First-principles data

triclinic BaFe2(PO4)2 (space group P1, triclinic)
functional: r2SCAN+U
elastic stiffness constant C11: 181 GPa
elastic stiffness constant C12: 72.1 GPa
elastic stiffness constant C13: 44.0 GPa
elastic stiffness constant C22: 192 GPa
elastic stiffness constant C23: 44.3 GPa
elastic stiffness constant C33: 73.1 GPa

orthorhombic HoPdAl
functional: r²SCAN
elastic stiffness constant C44: 64.9 GPa
elastic stiffness constant C55: 22.0 GPa
elastic stiffness constant C66: 32.7 GPa

tetragonal CoRhIr6 (space group P4/mmm, tetragonal)
functional: r²SCAN
elastic stiffness constant C11: 548 GPa
elastic stiffness constant C12: 231 GPa
elastic stiffness constant C13: 232 GPa
elastic stiffness constant C33: 547 GPa
elastic stiffness constant C44: 246 GPa
elastic stiffness constant C66: 244 GPa

orthorhombic Mo2RhIr (space group Pmm2, orthorhombic)
functional: r²SCAN
elastic stiffness constant C44: 127 GPa
elastic stiffness constant C55: 138 GPa
elastic stiffness constant C66: 162 GPa

orthorhombic BaSn2F11 (space group Cmmm, orthorhombic)
functional: r²SCAN
elastic stiffness constant C11: 109 GPa
elastic stiffness constant C12: 34.4 GPa
elastic stiffness constant C13: 19.5 GPa
elastic stiffness constant C22: 58.7 GPa
elastic stiffness constant C23: 32.5 GPa
elastic stiffness constant C33: 52.1 GPa

monoclinic MnIr2 (space group Cm, monoclinic)
functional: r²SCAN
elastic stiffness constant C44: 138 GPa
elastic stiffness constant C55: 140 GPa
elastic stiffness constant C66: 115 GPa
elastic stiffness constant C15: -26.3 GPa
elastic stiffness constant C25: 10.0 GPa
elastic stiffness constant C35: 19.5 GPa

tetragonal CaCoRuSi2 (space group I-4m2, tetragonal)
functional: r²SCAN
elastic stiffness constant C11: 234 GPa
elastic stiffness constant C12: 91.0 GPa
elastic stiffness constant C13: 75.4 GPa
elastic stiffness constant C33: 162 GPa
elastic stiffness constant C44: 75.2 GPa
elastic stiffness constant C66: 110 GPa

monoclinic Ba4As (space group Cm, monoclinic)
functional: r2SCAN+rVV10
elastic stiffness constant C46: 1.3 GPa

Sr2P2TeO9 (space group P-1)
functional: r²SCAN
elastic stiffness constant C45: -4.7 GPa
elastic stiffness constant C46: 8.9 GPa
elastic stiffness constant C56: -1.6 GPa

Cs7O (space group P-6m2)
functional: r²SCAN
elastic stiffness constant C11: 3.1 GPa
elastic stiffness constant C12: 1.5 GPa
elastic stiffness constant C13: 1.4 GPa
elastic stiffness constant C33: 3.2 GPa
elastic stiffness constant C44: 0.7 GPa

Sc2Zr (space group C2/m)
functional: r²SCAN
elastic stiffness constant C44: 41.3 GPa
elastic stiffness constant C55: 44.3 GPa
elastic stiffness constant C66: 39.7 GPa
elastic stiffness constant C15: 0.4 GPa
elastic stiffness constant C25: 2.2 GPa
elastic stiffness constant C35: 2.2 GPa

monoclinic Sc4As2SeS (space group P2/m, monoclinic)
functional: r²SCAN
elastic stiffness constant C46: 18.4 GPa

triclinic C20H20I2N8 (space group P-1, triclinic)
functional: r2SCAN+rVV10
elastic stiffness constant C24: -6.9 GPa
elastic stiffness constant C25: 7.2 GPa
elastic stiffness constant C26: -0.6 GPa
elastic stiffness constant C34: -6.8 GPa
elastic stiffness constant C35: 11.7 GPa
elastic stiffness constant C36: -7.2 GPa

orthorhombic BiGaO3 (space group Pcca, orthorhombic)
functional: r²SCAN
elastic stiffness constant C11: 178 GPa
elastic stiffness constant C12: 75.0 GPa
elastic stiffness constant C13: 47.6 GPa
elastic stiffness constant C22: 189 GPa
elastic stiffness constant C23: 83.5 GPa
elastic stiffness constant C33: 109 GPa

La5W2O12 (space group C2/m)
functional: r2SCAN+U
elastic stiffness constant C44: 46.9 GPa
elastic stiffness constant C55: 62.3 GPa
elastic stiffness constant C66: 52.5 GPa
elastic stiffness constant C15: 4.1 GPa
elastic stiffness constant C25: 2.7 GPa
elastic stiffness constant C35: -0.3 GPa

orthorhombic Ca3Au3In (space group Pnma, orthorhombic)
functional: r²SCAN
elastic stiffness constant C11: 80.9 GPa
elastic stiffness constant C12: 53.6 GPa
elastic stiffness constant C13: 37.0 GPa
elastic stiffness constant C22: 86.4 GPa
elastic stiffness constant C23: 54.3 GPa
elastic stiffness constant C33: 70.6 GPa

MgZr3C (space group Cmcm)
functional: r²SCAN
elastic stiffness constant C11: 228 GPa
elastic stiffness constant C12: 63.8 GPa
elastic stiffness constant C13: 55.2 GPa
elastic stiffness constant C22: 131 GPa
elastic stiffness constant C23: 61.8 GPa
elastic stiffness constant C33: 201 GPa

cubic Nb2F5 (space group Im-3m, cubic)
functional: r²SCAN
elastic stiffness constant C11: 167 GPa
elastic stiffness constant C12: 28.8 GPa
elastic stiffness constant C44: 22.6 GPa

hexagonal Gd3CdAlS7 (space group P63, hexagonal)
functional: r²SCAN
elastic stiffness constant C11: 101 GPa
elastic stiffness constant C12: 32.5 GPa
elastic stiffness constant C13: 42.9 GPa
elastic stiffness constant C33: 94.2 GPa
elastic stiffness constant C44: 37.9 GPa

orthorhombic YNiAl2 (space group Cmcm, orthorhombic)
functional: r²SCAN
elastic stiffness constant C44: 68.2 GPa
elastic stiffness constant C55: 104 GPa
elastic stiffness constant C66: 56.5 GPa

hexagonal Y3Zr2Sb3 (space group P63/mcm, hexagonal)
functional: r2SCAN+rVV10
elastic stiffness constant C11: 169 GPa
elastic stiffness constant C12: 69.4 GPa
elastic stiffness constant C13: 32.3 GPa
elastic stiffness constant C33: 193 GPa
elastic stiffness constant C44: 44.7 GPa

monoclinic Ba2SrSnSe4 (space group P2/m, monoclinic)
functional: r2SCAN+rVV10
elastic stiffness constant C46: 14.4 GPa

triclinic Ba3Te4O11 (space group P-1, triclinic)
functional: r²SCAN
elastic stiffness constant C45: 2.4 GPa
elastic stiffness constant C46: -1.1 GPa
elastic stiffness constant C56: 1.6 GPa

orthorhombic BaZn2Si2O7 (space group Cmcm, orthorhombic)
functional: r²SCAN
elastic stiffness constant C11: 181 GPa
elastic stiffness constant C12: 81.2 GPa
elastic stiffness constant C13: 93.8 GPa
elastic stiffness constant C22: 91.8 GPa
elastic stiffness constant C23: 83.3 GPa
elastic stiffness constant C33: 142 GPa